Computed values

Compound & System & Method & Remark & Result \\
\hline
amorphous Ga-Zn mixed oxide with a molar Ga-to-Zn ratio of 1:5 & Zn atom (bonded to 4 O; 3.96 Å from the defect) at an O vacancy with one H 2.5 Å away (charge -1; as H on metal; the missing O was bonded to 1 Ga and 3 Zn; the metals nearest to the vacant site are Ga at 1.6 Å, Zn at 1.6 Å, Zn at 1.7 Å, Zn at 2.5 Å and Ga at 3.2 Å) & HSE06 on r2SCAN geometries & such values missed their lab check; a learned potential made the glass; metals trap two of the electrons, and in HSE06 such forms are almost never as stable as charge +1 & C_Q(⁶⁷Zn) -14.0 MHz \\
amorphous In-Zn oxide (In:Zn = 1:2) & Zn atom (bonded to 5 O at 2.03 to 2.25 Å), defect-free, quenched sample 4 & r2SCAN with semicore states & such values missed their lab check; a learned potential made the glass & C_Q(⁶⁷Zn) -11.9 MHz \\
a-In–Ga–Zn–O with cation ratio In:Ga:Zn = 1:1:2 & Zn atom (bonded to 4 O; 1.72 Å from the defect) at an O vacancy (charge +2; the missing O was bonded to 1 Ga and 3 Zn; nearest metals Zn at 1.7 Å, Zn at 2.4 Å, Ga at 2.4 Å, Zn at 3.0 Å and Ga at 3.3 Å) & HSE06 on r2SCAN geometries & such values missed their lab check; a learned potential made the glass; includes a lasting rearrangement of the glass & C_Q(⁶⁷Zn) -19.7 MHz \\
amorphous In-Zn mixed oxide with a molar In-to-Zn ratio of 2:1 & Zn atom (bonded to 4 O at 1.91 to 2.07 Å), defect-free, melt-quenched sample 4 & r2SCAN with semicore states & such values missed their lab check; a learned potential made the glass & C_Q(⁶⁷Zn) -24.3 MHz \\
amorphous InGaZnO4 generated with a cooling rate of 3 K/ps & Zn atom (bonded to 5 O at 2.00 to 2.24 Å), defect-free, melt-quenched sample 6 & r2SCAN with semicore states & such values missed their lab check; a learned potential made the glass & C_Q(⁶⁷Zn) -11.7 MHz \\
amorphous In-Zn oxide (In:Zn = 1:5) & Zn atom (bonded to 4 O at 1.93 to 2.03 Å), defect-free, quenched sample 6 & r2SCAN with semicore states & such values missed their lab check; a learned potential made the glass & C_Q(⁶⁷Zn) 11.6 MHz \\
a-In–Ga–Zn–O with cation ratio In:Ga:Zn = 1:3:6 & Zn atom (bonded to 4 O at 1.90 to 2.01 Å), defect-free, melt-quenched sample 6 & LAK on r2SCAN geometries & such values missed their lab check; a learned potential made the glass & C_Q(⁶⁷Zn) 19.7 MHz \\
a-In–Ga–Zn–O with cation ratio In:Ga:Zn = 5:1:6 & Zn atom (bonded to 4 O; 3.11 Å from the defect) at an O vacancy holding one H (charge +1; as H on metal; the missing O was bonded to 2 In and 1 Ga; nearest metals Ga at 1.8 Å, In at 2.5 Å, In at 2.5 Å, Zn at 3.2 Å and In at 3.6 Å) & HSE06 on r2SCAN geometries & such values missed their lab check; a learned potential made the glass & C_Q(⁶⁷Zn) 27.2 MHz \\
amorphous Ga-Zn mixed oxide with a molar Ga-to-Zn ratio of 1:2 & Zn atom (bonded to 5 O; to 4 O without the defect; 3.91 Å from the defect) at interstitial H (charge -1; as H on metal; nearest metals Ga at 1.5 Å, Ga at 2.6 Å, Zn at 2.9 Å, Zn at 3.0 Å and Ga at 3.1 Å) & HSE06 on r2SCAN geometries & such values missed their lab check; a learned potential made the glass; usually not the lowest form at this charge; includes a lasting rearrangement of the glass & C_Q(⁶⁷Zn) 12.0 MHz \\
amorphous Ga-Zn mixed oxide with a molar Ga-to-Zn ratio of 2:1 & Zn atom (bonded to 3 O at 1.85 to 1.93 Å), defect-free, melt-quenched sample 8 & LAK on r2SCAN geometries & such values missed their lab check; a learned potential made the glass & C_Q(⁶⁷Zn) 48.1 MHz \\
amorphous Ga-Zn oxide (Ga:Zn = 1:1) & Zn atom (bonded to 4 O; 3.83 Å from the defect) at an O vacancy holding one H (charge +1; as H on metal; the missing O was bonded to 2 Ga and 1 Zn; nearest metals Ga at 1.8 Å, Zn at 2.0 Å, Ga at 2.8 Å, Ga at 3.5 Å and Ga at 3.6 Å) & LAK on r2SCAN geometries & such values missed their lab check; a learned potential made the glass & C_Q(⁶⁷Zn) 15.9 MHz \\
amorphous In-Ga-Zn oxide (In:Ga:Zn = 1:1:4) & Zn atom (neighbours O at 1.87, 1.89 and 1.94 Å; nearest metal Ga at 2.65 Å; 2.23 Å from the defect) at an O vacancy (charge +2; the missing O was bonded to 1 In and 2 Zn; nearest metals Zn at 1.9 Å, Zn at 2.2 Å, Zn at 2.6 Å, In at 3.0 Å and In at 3.4 Å) & LAK on r2SCAN geometries & such values missed their lab check; a learned potential made the glass & C_Q(⁶⁷Zn) 47.4 MHz; EFG asymmetry parameter η 0.56 \\
amorphous In-Ga-Zn oxide (In:Ga:Zn = 1:4:1) & Zn atom (bonded to 4 O; 3.44 Å from the defect) at an O vacancy with one H 3.1 Å away (charge -1; as H on metal; the missing O was bonded to 3 Ga; the metals nearest to the vacant site are Ga at 1.6 Å, Ga at 2.3 Å, Ga at 2.6 Å, Ga at 3.0 Å and Zn at 3.2 Å) & LAK on r2SCAN geometries & such values missed their lab check; a learned potential made the glass; it may ionize in a larger cell; metals trap two of the electrons, and in HSE06 such forms are almost never as stable as charge +1; includes a lasting rearrangement of the glass & C_Q(⁶⁷Zn) 55.7 MHz \\
amorphous In-Zn mixed oxide with a molar In-to-Zn ratio of 1:3 & Zn atom (bonded to 4 O at 1.93 to 2.10 Å), defect-free, melt-quenched sample 6 & LAK on r2SCAN geometries & such values missed their lab check; a learned potential made the glass & C_Q(⁶⁷Zn) 22.6 MHz \\
a-In–Ga–Zn–O with cation ratio In:Ga:Zn = 2:1:3 & Zn atom (bonded to 4 O; 3.37 Å from the defect) at interstitial H (charge -1; as H on metal; nearest metals Zn at 1.7 Å, In at 1.8 Å, Zn at 2.7 Å, Zn at 2.8 Å and Zn at 3.0 Å) & LAK on r2SCAN geometries & such values missed their lab check; a learned potential made the glass; usually not the lowest form at this charge; includes a lasting rearrangement of the glass; the sign means little, as η is near 1 & C_Q(⁶⁷Zn) -24.7 MHz \\
a-In–Ga–Zn–O with cation ratio In:Ga:Zn = 5:1:3 & Zn atom (bonded to 4 O at 1.92 to 2.04 Å) (the 2nd highest in coupling of 3 such), defect-free, melt-quenched sample 5 & LAK on r2SCAN geometries & such values missed their lab check; a learned potential made the glass & C_Q(⁶⁷Zn) 19.0 MHz \\
a-In–Ga–Zn–O with cation ratio In:Ga:Zn = 1:2:1 & Zn atom (with a share of the trapped electrons; neighbours O at 1.94, 2.09 and 2.33 Å; nearest metal Ga at 2.49 Å; 1.63 Å from the defect) at an O vacancy (charge 0; the missing O was bonded to 2 Ga and 1 Zn; nearest metals Zn at 1.6 Å, Ga at 1.7 Å, Ga at 2.3 Å, Ga at 2.8 Å and Zn at 3.7 Å) & r2SCAN meta-GGA & such values missed their lab check; a learned potential made the glass; the sign means little, as η is near 1 & C_Q(⁶⁷Zn) -27.9 MHz; EFG asymmetry parameter η 0.94 \\
a-In–Ga–Zn–O with cation ratio In:Ga:Zn = 2:1:2 & Zn atom (with a share of the trapped electrons; neighbours O at 1.94, 2.04 and 2.06 Å; nearest metal Zn at 2.44 Å; 4.71 Å from the defect) at interstitial H (charge -1; as a hydroxyl; nearest metals Zn at 2.6 Å, In at 2.6 Å, In at 2.9 Å, In at 2.9 Å and In at 3.0 Å) & r2SCAN meta-GGA & such values missed their lab check; a learned potential made the glass; it may ionize in a larger cell; metals trap two of the electrons, and in HSE06 such forms are almost never as stable as charge +1 & C_Q(⁶⁷Zn) -16.0 MHz; EFG asymmetry parameter η 0.62 \\
amorphous In-Zn mixed oxide with a molar In-to-Zn ratio of 1:1 & Zn atom (bonded to 4 O at 1.97 to 2.15 Å), defect-free, melt-quenched sample 6 & LAK on r2SCAN geometries & such values missed their lab check; a learned potential made the glass & C_Q(⁶⁷Zn) 22.1 MHz \\
amorphous In-Ga-Zn oxide (In:Ga:Zn = 3:1:2) & Zn atom (bonded to 3 O and 1 H; to 4 O without the defect; 1.87 Å from the defect) at an O vacancy with one H 2.8 Å away (charge -1; as H on metal; the missing O was bonded to 2 In, 1 Ga and 1 Zn; the metals nearest to the vacant site are In at 1.5 Å, In at 2.1 Å, Zn at 2.2 Å, Ga at 2.2 Å and Ga at 3.4 Å) & r2SCAN meta-GGA & such values missed their lab check; a learned potential made the glass; metals trap two of the electrons, and in HSE06 such forms are almost never as stable as charge +1 & C_Q(⁶⁷Zn) 35.2 MHz; EFG asymmetry parameter η 0.70 \\